First-principles data

Q: What does HSE06-D3(BJ)//r2SCAN+rVV10 give for the reaction Hf(HCOO)* + Cl* + HCOOH(g) → Hf(HCOO)2* + HCl(g) at a top Hf atom (originally bonded to 4 O and 3 Cl) on chlorinated (-111)-oriented slab of monoclinic HfO2 with 9.2 × 10¹⁴ chlorine atoms per cm² (periodic surface cell, 1.31 nm² in area) (remark: not checked against measurements; a state may be metastable; includes the strain of a crowded layer; may include a rearrangement of the surface)?
A: The reaction energy of the ligand's uptake is -0.77 eV.

Task: estimate the HSE06-D3(BJ)//r2SCAN+rVV10 result for the reaction Al(Me2amd)* + F* + H(Me2amd)(g) → Al(Me2amd)2* + HF(g) (Me2amd = N,N'-dimethylacetamidinate) at a top Al atom (originally bonded to 5 F) on α-AlF3(11-20) slab (periodic surface cell, 1.39 nm² in area) (remark: not checked against measurements).
Answer: reaction energy of the ligand's uptake -0.40 eV

Q: What does HSE06-D3(BJ)//r2SCAN+rVV10 give for the reaction Al* + F* + Zn(C2H5)2(g) → Al(C2H5)* + ZnF(C2H5)(g) at a top Al atom (originally bonded to 3 F and 3 O) on fluorinated α-Al2O3(0001) with 10.2×10¹⁴ F/cm² (rebuilt surface structure, A_cell = 1.37 nm²) (remark: not checked against measurements; a state may be metastable; the starting site has a lower form; the surface has many rebuilt forms, and lower ones may exist)?
A: The reaction energy of the ligand's uptake is 0.49 eV.